Calculated properties

Zn2SnGeAs4 in I-4 was studied in DFT-r2SCAN, where its average vibrational frequency of the zinc atoms equals 148 cm-1, its average vibrational frequency of the tin atoms equals 138 cm-1, its average vibrational frequency of the germanium atoms equals 188 cm-1 and its average vibrational frequency of the arsenic atoms equals 177 cm-1.
Within HSE06 + SOC, electrons in GaInS₅Sr₂ in Cmc2₁ is found to have a Seebeck coefficient (1e+18 cm⁻³ doping, 600 K) of -556 μV/K, a Seebeck coefficient (1e+19 cm⁻³ doping, 600 K) of -360 μV/K, a Seebeck coefficient (1e+20 cm⁻³ doping, 600 K) of -181 μV/K and a Seebeck coefficient (1e+21 cm⁻³ doping, 600 K) of -64 μV/K.
SrAu2Si2 in I4/mmm was studied in DFT-r2SCAN (remark: without LO-TO splitting), where its top zone-centre optical mode equals 385 cm-1.
Within DFT-r2SCAN, CaGeO₈P₂ in C2/c (calculated at 600 K) is found to have a median mean free path of heat-carrying phonons of 7.7 nm, a median speed of heat-carrying phonons of 3.5 km/s and a median relaxation time of heat-carrying phonons of 1.9 ps.